formula, space group, system, theory, remark, result
ZrTiPd2Cu2Al2, #115, "neutral antisite titanium on the zirconium sublattice, 32-atom simulation cell", r2SCAN, -, DOS within ~0.4 eV of E_F 0.447 states/eV per atom
MgRuNiGa, #216, -, r²SCAN+rVV10, -, DOS within ~0.4 eV of E_F 0.403 states/eV per atom
TaZn2Ga4, #139, "neutral tantalum-site vacancy, 28-atom simulation cell", PBEsol, -, DOS within ~0.4 eV of E_F 0.231 states/eV per atom
akimotoite (MgSiO3), #148, "molybdenum-on-magnesium substitution, substituted fraction x = 1/8", r2SCAN, -, lattice constant a 4.739 Å; c lattice constant 13.78 Å; mean dopant-site bond length (CN = 6) 2.153 Å; volumetric strain based on volume per atom 2.006 %
MnGaGe, #129, "platinum-on-germanium substitution, substituted fraction x = 1/8", PBEsol, -, lattice constant a 3.858 Å; c lattice constant 5.850 Å; mean dopant-site bond length (CN = 9) 2.577 Å; volumetric strain based on volume per atom 0.719 %
Nb4Pt5Ge5, #5, "neutral platinum-site vacancy (7-fold site), 28-atom simulation cell", PBEsol, -, calculated largest energy gap near the Fermi level 0.587 eV; calculated HOMO-LUMO gap 0.587 eV
LaSnO, -, "thin film exposing the (100) face, ≈10-Å-thick layer with the outermost La substituted by Gd, indices in the ordered crystal's lattice basis", r2SCAN, doubtful, work function Φ 3.3 eV
HfZr2NbN4 (11-20), #160, slab thickness = 7.9 Å, TM, doubtful: it includes the strain energy of another functional's geometry, surface energy 2.9 J m-2
Mg2Pd9In, #123, "aluminum-on-indium substitution, substituted fraction x = 1/4", r2SCAN, -, DOS within ~0.4 eV of E_F 0.782 states/eV per atom
Ti2NiAs (010), #11, slab thickness = 3.6 Å, HSE06, -, DOS within ~0.2 eV of E_F 0.651 states/eV per atom
In5Ga2As2Sb5, #160, "neutral antisite antimony on the indium sublattice (site 3 of 5), 42-atom supercell, referenced to the pure elements", HSE06, doubtful: it includes the strain energy of another functional's geometry, E_form 1.8 eV
Ti6CSb2 (101), #225, slab thickness = 14.3 Å, PBEsol, -, DOS within ~0.2 eV of E_F 1.075 states/eV per atom
Ti2As (001), #139, slab thickness = 7.0 Å, LDA, doubtful: it includes the strain energy of another functional's geometry, surface energy 1.7 J m-2
Ni3Fe3Cu2, #65, -, PBEsol, -, polycrystalline Poisson's ratio ν (Hill average) 0.317; longitudinal sound velocity v_l (polycrystalline) 5.884 km/s; v_t (polycrystal) 3.046 km/s; θ_D from the mean sound velocity 456.8 K
Ti3Pd5, Ibam, "neutral C interstitial, 32-atom cell, Pd-rich", HSE06, doubtful: it includes the strain energy of another functional's geometry, E_form 0.1 eV
HCoOCl (11-20), #186, slab thickness = 8.2 Å, r2SCAN, -, ionization potential 5.9 eV
In2Al4P3Sb3, #156, "silicon-on-aluminum substitution (site 2 of 4), Si doping level: 25%", rSCAN, -, calculated HOMO-LUMO gap 0.000 eV
Ba5Sr4Mg (101), #123, slab thickness = 17.2 Å, HSE06, -, work function Φ 2.4 eV
W2B3 (010), #44, slab thickness = 12.3 Å, HSE06, -, work function Φ 5.0 eV
Y3PtGa3Sn2 (10-10), #189, slab thickness = 18.8 Å, HSE06, -, DOS within ~0.2 eV of E_F 0.297 states/eV per atom
Sc3Pt4In, #166, "neutral indium-site vacancy, 32-atom supercell, referenced to the pure elements", PBEsol, doubtful, E_form 2.1 eV
Hf4Zr2GaSb2, Amm2, -, PET-MAD-S 1.6 (machine-learned potential), -, volume per atom 21 Å3/atom
Mo3WSi4Ge4, #71, -, r2SCAN, -, mean separation ⟨d⟩ between tungsten and its 10 closest neighbors 2.658 Å
YZn6Ga2, #123, "neutral antisite gallium on the yttrium sublattice, 36-atom simulation cell", HISS, -, DOS within ~0.4 eV of E_F 0.196 states/eV per atom
Mg3CdSeTe3, #38, -, PBEsol, -, volume per atom 32 Å3/atom
CaFeC, #129, -, PBEsol, -, calculated electronic band gap 0.0 eV
Sn2PtS5Se, -, "neutral tin-site vacancy (next to 5 S and 1 Se) in a sheet, 27-atom simulation cell", optB88-vdW, -, ionization potential 6.4 eV
CoNi3B2, #42, -, SevenNet-0 (machine-learned potential), -, formation energy per atom -0.3 eV/atom
Ti4VAl2C3, #160, "silicon-on-carbon substitution (site 2 of 3), substituted fraction x = 1/12", BEEF-vdW, doubtful: it includes the strain energy of another functional's geometry, energy of substitution 3.8 eV
La5P4Sb, C2/m, "neutral P vacancy (site 1 of 2), 30-atom cell", r2SCAN, -, DOS within ~0.4 eV of E_F 0.284 states/eV per atom
CoPtNiSi3, #160, "neutral platinum-site vacancy, 24-atom supercell, referenced to the pure elements", mBEEF, doubtful: it includes the strain energy of another functional's geometry, E_form 2.2 eV
In2AlPSb2, I-4m2, "(100) surface, 8.8 Å film", LDA, -, ionization potential 4.9 eV